When F on O's site next to F on O's site in alpha-quartz GeO2 (space group P3121) (charge -1, spin 1/2, about C1 symmetry, nucleus: O with 2 Ge at 1.72 to 1.81 Å, 3.96 Å from the atom with the most spin) is calculated with r²SCAN on HSE06 geometries (remark: this charge is never the stable one; in a test radical the isotropic part was over 25% off the all-electron value), the isotropic ¹⁷O hyperfine coupling a is -99.4 MHz and the axial ¹⁷O hyperfine coupling b (A∥ = a + 2b) is -8.78 MHz. When amorphous Ti72B18N10 (melt-quenched) is calculated with LDA on PBEsol geometries (remark: a learned potential made the glass), the density of states at the Fermi level is 0.98 states/(eV atom). We ran r2SCAN on Be diffusion along the Σ11 [1-10] symmetric tilt boundary with a (113) boundary plane in fcc Rh (remark: this method missed its lab check) and found that its segregation energy from its most stable site in bulk Rh (negative if bound) is -0.21 eV. We ran RPBE on r²SCAN geometries on Zr migration by the vacancy mechanism in OsAl (space group Pm-3m) (on Al's site, paired with a vacancy of Al, rich limits set by the pure elements or spontaneous vacancies, ignoring other compounds) (remark: the same calculation in r2SCAN missed its lab check; an upper bound; diffusion in real samples may be far faster) and found that its activation energy of diffusion with equilibrium vacancies (Os-rich) is 5.57 eV and its activation energy of diffusion with equilibrium vacancies (Al-rich) is 6.29 eV. We ran DD-r²SCAN on a substitutional Ge impurity at the Si site paired with a substitutional N impurity at the O site in α-quartz SiO2 (charge-state-specific ground-state geometry) (remark: its two charges lie on unlike sites or axes; not checked against measurements) and found that its transition level above valence band (+1/0) is 2.91 eV, its pressure coefficient of the transition level's height above the valence band (+1/0) is 7 meV/GPa and its pressure coefficient of the transition level's depth below the conduction band (+1/0) is 122 meV/GPa. When a C atom (in CO; bonded to O, and to 3 Cu of the surface; one of 2 alike) of the adsorbed product of the step W(CO)5* → W(CO)4* + CO* (earlier: W(CO)6 dissociates at its bond to CO) on uncovered (111) face of copper (θ = 1.14 nm⁻²) is calculated with RPBE ΔSCF on r²SCAN+rVV10 geometries (remark: its lab check passed, but had no case like this; the product may have lower forms), the core-level C 1s binding energy (from the Fermi level, calibrated to one measured line) is 285.53 eV. When the gas-phase reaction PtF6 + N2H4 → Pt(NH2NH)F5 + HF is calculated with transition-state theory with Eckart tunneling on PBE0-D3(BJ)//ωB97X-D3(BJ) (remark: the same calculation in ωB97M-V missed its lab check on rates; in ωB97M-V at 300 °C it's limited by collisions, so only an upper bound; overstated, as the saddle lies below the reactants; strong spin-orbit coupling is left out), the log10 of the rate constant in cm³ molecule⁻¹ s⁻¹ (100 °C, high-pressure limit) is -9.4, the log10 of the rate constant in cm³ molecule⁻¹ s⁻¹ (200 °C, high-pressure limit) is -9.3, the log10 of the rate constant in cm³ molecule⁻¹ s⁻¹ (300 °C, high-pressure limit) is -9.3 and the log10 of the rate constant in cm³ molecule⁻¹ s⁻¹ (400 °C, high-pressure limit) is -9.3. When B at a vacancy trap on the Al sublattice of tantalum aluminum carbide Ta2AlC (space group P6_3/mmc) (B coordination: 4 Al + 6 Ta, vacancy E_f included, reference states: α-B (rhombohedral) and pure Al) is calculated with RPBE on rescaled r²SCAN geometries (remark: not checked against measurements), the solution energy (without zero-point energy) is 2.49 eV. We ran DD-RSH-CAM on a substitutional Sn impurity at the Al site in ordered In0.5Al0.5P (space group P-4m2) (remark: a lower state may be missing; a charge may not be stable; this method missed its lab check) and found that its transition level above valence band (+1/0) is 2.15 eV, its transition level below conduction band (+1/0) is 0.23 eV, its transition level above valence band (0/-1) is 2.27 eV and its transition level below conduction band (0/-1) is 0.11 eV. We ran DD-r²SCAN on a substitutional Ni impurity at the Ti site in anatase TiO2 (space group I4_1/amd) (net spin moment: 1 μB for charge -1, 2 μB for charge -2) (remark: such values missed their lab check) and found that its vertical emission energy if radiative (electron capture at charge -1) is 1.13 eV. We ran LAK with a full core hole on r²SCAN geometries on an O atom (neighbours Ga at 1.81 Å (which has 5 O), Ga at 1.84 Å (4 O), Zn at 2.06 Å (4 O)) in a-Ga-Zn-O (cation ratio Ga:Zn = 1:1) (defect-free, melt-quenched sample 3, broadened by 1 eV, energy scale aligned to the experimental peak of ZnO) (remark: such values missed their lab check; a learned potential made the glass) and found that its onset of the O K-edge absorption (where the cross-section reaches 0.25 Mb) is 532.40 eV, its centroid of the O K-edge absorption (over 528 to 548 eV) is 538.78 eV, its peak energy of the O K-edge absorption (1st of 3 peaks) is 534.7 eV, its peak energy of the O K-edge absorption (2nd of 3 peaks) is 537.7 eV and its peak energy of the O K-edge absorption (3rd of 3 peaks) is 546.5 eV. When a substitutional Ca impurity at the Al site paired with a substitutional Ca impurity at the Al site in aluminum nitride AlN (charge -1, spin 1/2, about Cs symmetry, nucleus: Ca with 5 N at 2.17 to 2.81 Å, part of the defect, 2.27 Å from the atom with the most spin) is calculated with r²SCAN on HSE06 geometries (remark: the isotropic part lacks core polarization), the isotropic ⁴³Ca hyperfine coupling a is 1.60 MHz and the axial ⁴³Ca hyperfine coupling b (A∥ = a + 2b) is -2.14 MHz.